First-principles data

In experiments on TiO2 (phase not stated) at ambient pressure, the band gap is 3.2 eV. Calculations on ramsdellite titanium dioxide (space group Pnma, #62) (under an applied pressure of 10 GPa) with DFT-HSE06 yield a calculated band gap of 4.29 eV.
With DFT-HSE06, we obtain for CdLiAgSiS4 (space group I-4, #82) a calculated band gap of 2.84 eV.
Calculations on InGa2Ge (space group Pmmm) with DFT-HSE06 yield a calculated band gap of 0.00 eV.
With DFT-r2SCAN, we obtain for Ti2N2O (space group I4/mmm, #139) (at the lattice parameters of Zr2N2O) a calculated band gap of 1.07 eV.